Crystal & Space group & Case & Method & Formation energy from the elements [eV per atom] \\
\hline
Hf1 N3 Zr2 & No. 12 & C2/m order with 50% unlike pairs & PET-OMAD-S (machine-learned potential) & -1.97 \\